First-principles data

- ALD surface step Rh(CH2CHCH2)3* + O* → Rh(CH2CHCH2)2(CH2CHCH)* + OH* on Rh(111) with 5.1 nm⁻² of preadsorbed O, 1.57 nm² cell: r2SCAN+rVV10//rev-vdW-DF2 (remark: the same calculation in rev-vdW-DF2 missed its lab check on clean surfaces' barriers; the slab's lower magnetic state isn't used) activation barrier from the separately adsorbed reactants 0.73 eV
- reaction Ir(acac)* + O* → Ir* + CH3C(O)2CHC(CH3)O* on Ir(211), acac: acetylacetonate: r2SCAN+rVV10//rev-vdW-DF2 (remark: the same calculation in rev-vdW-DF2 missed its lab check; the barrier may be too low, as DFT didn't follow the whole path; only an estimate, as no saddle converged) activation barrier from the separately adsorbed reactants 1.74 eV
- protonation of adsorbed acac by H2O* to form Hacac* and OH* on Ru(0001), Hacac: acetylacetone (enol), acac: acetylacetonate: RPBE//rev-vdW-DF2 activation barrier from the separately adsorbed reactants 0.30 eV
- conversion of surface-bound N(CH3)2 and H2O into surface-bound HN(CH3)2 and OH on Mo(111): RPBE//rev-vdW-DF2 activation barrier from the separately adsorbed reactants 0.34 eV
- reaction W(Cp)* + O* → W(cyclo[CCHCHCHCH])* + OH* on W(110): r2SCAN+rVV10//rev-vdW-DF2 (remark: the same calculation in rev-vdW-DF2 missed its lab check) activation barrier from the separately adsorbed reactants 1.55 eV
- reaction AlCl* + H* → Al* + HCl* on Al-terminated θ-CuAl2(001): optB88-vdW//rev-vdW-DF2 (remark: the same calculation in rev-vdW-DF2 missed its lab check; only an estimate, as no saddle converged; the top lies below the separated reactants or products) activation barrier from the separately adsorbed reactants 1.31 eV